## titanium disilicide (TiSi₂) (space group Cmcm), freestanding 1.14 nm (110) film, 20 atomic layers, both faces Si-terminated and cut 0.40 Å above the next Si layer, 300 K, current along [001]
RPBE on rescaled r2SCAN geometries results
remark: not checked against measurements
ballistic conductance per width (Fermi level shifted by -0.2 eV): 5.24 G₀/nm
ballistic conductance per width (Fermi level shifted by -0.1 eV): 4.44 G₀/nm
ballistic conductance per width (Fermi level shifted by +0.1 eV): 3.68 G₀/nm
ballistic conductance per width (Fermi level shifted by +0.2 eV): 3.78 G₀/nm

## Al₃Hf (space group I4/mmm), freestanding 0.81 nm (101) film, D022 structure, 9 atomic layers, both faces Al-terminated and cut 0.90 Å above the next Al layer, 300 K, current along [1-1-1]
RPBE on rescaled r2SCAN geometries results
remark: not checked against measurements; partly reconstructed from the ideal cut
ballistic conductance per width: 2.93 G₀/nm
ballistic conductance per cross-sectional area: 0.278 ×10¹⁵ S/m²
ratio to the bulk's ballistic conductance per area: 0.587
ratio to the bulk's conductivity (at the same constant relaxation time): 0.463

## Al₃Pt₂ (space group P-3m1), freestanding 1.9 nm (10-10) film, 16 atomic layers, both faces Al-terminated, 300 K, current along [0001]
PBEsol + non-self-consistent spin-orbit coupling on rescaled r2SCAN geometries results
remark: not checked against measurements
ballistic conductance per width (Fermi level shifted by -0.2 eV): 7.13 G₀/nm
ballistic conductance per width (Fermi level shifted by -0.1 eV): 6.29 G₀/nm
ballistic conductance per width (Fermi level shifted by +0.1 eV): 5.43 G₀/nm
ballistic conductance per width (Fermi level shifted by +0.2 eV): 5.20 G₀/nm

## TaN (space group P-6m2), free-standing 2.94 nm thick (11-20) film, 20 atomic layers, 300 K, current along [1-100]
r2SCAN results
remark: not checked against measurements; magnetic here, unlike the bulk, perhaps spuriously
ballistic conductance per width (Fermi level shifted by -0.2 eV): 4.76 G₀/nm
ballistic conductance per width (Fermi level shifted by -0.1 eV): 3.87 G₀/nm
ballistic conductance per width (Fermi level shifted by +0.1 eV): 2.86 G₀/nm
ballistic conductance per width (Fermi level shifted by +0.2 eV): 2.99 G₀/nm